Computed values

Crystal  Symmetry  System  Theory  Remark  Result  observed
Mo₄S₃Se₃Te₂  P3m1, trigonal  -  r2SCAN meta-GGA  doubtful  electron band mass 0.71 mₑ  -
chalcopyrite silver gallium disulfide  -  under biaxial strain of +3% in the (001) plane  DFT (PBE)  -  E(ε) − E(0) 6.930 meV atom⁻¹; direction-averaged in-plane stress σip (positive for tension) 1.667 GPa  -
diantimony trisulfide (Sb₂S₃)  C2/m, monoclinic  -  DFT-LDA  -  enthalpy of formation -0.29 eV/atom  Sb2S3 (amorphous): formation enthalpy = -147 kJ/mol (298 K)
GeC3O8  C2  +4.5% biaxial strain in the (001) plane, other dimensions held  HSE06@PBE  -  computed direct band gap 6.323 eV  -
chalcopyrite CGSe  I4̄2d, tetragonal  -  DFT (PBEsol)  -  B0 72 GPa  bulk modulus = 71 GPa (chalcopyrite)
Hf₂ZrTiSe₈  I4̄2m, tetragonal  -  SevenNet-0 (machine-learned potential)  -  elastic constant C11 135.8 GPa; elastic constant C12 73.73 GPa; elastic constant C13 66.40 GPa; elastic constant C33 126.5 GPa; elastic constant C44 3.52 GPa  -
Y₂HfGeO₇  Cm, monoclinic  at p = 2.5 GPa  r2SCAN meta-GGA  -  unit-cell parameter a 25.73 Å; b lattice parameter 3.605 Å; lattice constant c 5.788 Å; mass density 6.716 g cm⁻³; avg. NN distance rNN 1.964 Å; smallest first-neighbour distance of germanium 1.724 Å  -
CuCo₃  P6̄m2, hexagonal  shear strain of +2.25% between the [11̄00] and [0001] directions  DFT (PBEsol)  -  magnetization M 1.21 μB per atom  -
magnesium orthostannate (Mg₂SnO₄)  Pbam, orthorhombic  -  rigid-ion Morse (force field)  -  average volume per atom 11.2 Å^3/atom  -
Sr2NbRuO6  C2/m  -  MACE-MPA-0 (machine-learned potential)  -  polycrystalline shear modulus in the Voigt-Reuss-Hill approximation 46.77 GPa; E_VRH 127.3 GPa; Poisson's ratio (Voigt–Reuss–Hill average) 0.361; polycrystalline longitudinal elastic wave velocity vl 6.033 km s⁻¹; S-wave velocity of the polycrystalline material 2.812 km s⁻¹; elastic Debye temperature θD 400.3 K  -
Eu₂Mg₇F₁₈  P1̄, triclinic  -  PBE+U  -  unit-cell parameter a 6.848 Å; b lattice parameter 7.204 Å; lattice constant c 7.491 Å  -
PbTiCSn  Pmm2, orthorhombic  -  PBE+D3(BJ)  -  enthalpy of formation 0.41 eV/atom  -